Computed values

[DFT (LDA)] W₂SSe₃ (#187): calculated largest eigenvalue gap in the neighborhood of the Fermi level = 0.582 eV, calculated energy of the lowest unoccupied state relative to the highest occupied state = 0.582 eV
[DFT-HSE06] orthorhombic tridymite (SiO₂) (#20): calculated largest eigenvalue gap in the neighborhood of the Fermi level = 7.285 eV, calculated energy of the lowest unoccupied state relative to the highest occupied state = 7.285 eV [measured: SiO2 (phase not stated): band gap 9.0 eV (indirect)]
[DFT-PBEsol] Mg₂Zn₂S₃Se (#156), Sb(S) (next to 1 Mg and 3 Zn), under +1.6% of biaxial strain in the (0001) plane (on the ordered crystal's own axes), 8.33% Sb (remark: doubtful: the moment doesn't fit the electron count, so bands are partly filled on this k-mesh): calculated largest eigenvalue gap in the neighborhood of the Fermi level = 1.171 eV, calculated energy of the lowest unoccupied state relative to the highest occupied state = 0.000 eV
[DFT-PBE] Ge₃Si₃N₈ (#174), Si(Ge) (q = 0), 42-atom cell: calculated largest eigenvalue gap in the neighborhood of the Fermi level = 3.314 eV, calculated energy of the lowest unoccupied state relative to the highest occupied state = 3.314 eV